{"compound": "clean monoclinic HfO2(001) slab", "system": "F atom (bonded to S, and to Hf of the surface) of intact adsorbed SF6, coverage 0.95 per nm²", "method": "HSE06 ΔSCF on r2SCAN+rVV10 geometries", "remark": "not checked against measurements; the surface is metastable, as it has a lower form", "core-level F 1s binding-energy shift (relative to F bonded to S in gaseous SF6) [eV]": -0.55}
{"compound": "clean monoclinic ZrO2(-111) slab", "system": "F atom (bonded to Si; F-Si 1.58 Å) of intact adsorbed SiF4, coverage 0.75 per nm²", "method": "PBEsol ΔSCF on r2SCAN+rVV10 geometries", "remark": "not checked against measurements; at best metastable, as a reacted form is lower", "core-level F 1s binding-energy shift (relative to F bonded to Si in gaseous SiF4) [eV]": -3.16}
{"compound": "α-cristobalite SiO2(101) with 2.4 OSiMe3 and 2.4 OH per nm²", "system": "F atom (in C5H5F3O2; bonded to C; one of 3 alike) of reacted trifluoroacetylacetone (enol) (turned into C6H8F3O2 (with CH3 from the slab, on Si)), coverage 0.61 per nm²", "method": "r2SCAN ΔSCF on r2SCAN+rVV10 geometries", "remark": "not checked against measurements; one of several forms of this termination; other products may be lower", "core-level F 1s binding-energy shift (relative to F bonded to C in gaseous Htfac) [eV]": -1.33, "initial-state part of the F 1s shift (relative to F bonded to C in gaseous Htfac) [eV]": -0.57, "final-state (screening) part of the F 1s shift (relative to F bonded to C in gaseous Htfac) [eV]": -0.76}
{"compound": "4H-carborundum", "system": "F–Mg complex (FC–MgSi), 4H polytype, charge +1, on the Si site with 4 C at 1.88 to 1.89 Å and the C site with 4 Si at 1.88 to 1.90 Å, atom: F with 3 Si at 1.88 to 2.31 Å and 1 Mg at 2.06 Å, part of the defect", "method": "r2SCAN ΔSCF", "remark": "such values missed their lab check, which had only other elements", "core-level F 1s binding-energy shift (relative to F on C's site at charge +1) [eV]": 0.42, "initial-state part of the F 1s shift (relative to F on C's site at charge +1) [eV]": 0.66, "final-state (screening) part of the F 1s shift (relative to F on C's site at charge +1) [eV]": -0.24}
{"compound": "hydroxylated wurtzite ZnO(0001) with a bridging OH density of 5.6 × 10¹⁴ cm⁻²", "system": "F atom (in ClF2; bonded to Cl, and to Zn of the surface) of reacted ClF3 (split into ClF2 (on O and Zn) and F (on Zn)), coverage 0.92 per nm²", "method": "HSE06 ΔSCF on r2SCAN+rVV10 geometries", "remark": "not checked against measurements; the slab has an unscreened polarization field; other products may be lower; less sure, as electrons probably drifted into a level that the hole pulls down", "core-level F 1s binding-energy shift (relative to F bonded to Cl in gaseous ClF3, a mean over 3 such atoms) [eV]": -5.72}